DFT results

Calculations on Sr2CoC4 in P-1 with r²SCAN yield a nearest-neighbour C–C distance of 1.29 Å, a nearest-neighbour bond length d(Co–C) of 1.87 Å and a nearest-neighbour bond length d(Sr–C) of 2.66 Å.